{"compound": "CaCoMnGe₂", "space_group": "I4̄m2", "system": "neutral Co vacancy, 25-atom cell", "method": "r²SCAN", "remark": "doubtful: the run may have ended in a false, metastable or unconverged electronic or spin state", "mean density of states in a window of roughly ±0.4 eV centred on EF [states/eV per atom]": 0.541, "spin polarization P close to the Fermi level [%]": -0.96, "total spin magnetic moment of the cell [Bohr magnetons]": 20.87}
{"compound": "diamond cubic Sn", "system": "Zn at a substitutional site, 1 in 32", "method": "BEEF-vdW", "remark": "doubtful", "mean density of states in a window of roughly ±0.4 eV centred on EF [states/eV per atom]": 0.286}
{"compound": "NaSrTa2O6", "space_group": "Cmmm", "system": "neutral Ta vacancy, 30-atom cell", "method": "HSE", "mean density of states in a window of roughly ±0.4 eV centred on EF [states/eV per atom]": 0.367}
{"compound": "Pd₅Cu₂Sb", "space_group": "Fmmm", "method": "GGA-PBEsol", "mean density of states in a window of roughly ±0.4 eV centred on EF [states/eV per atom]": 0.550}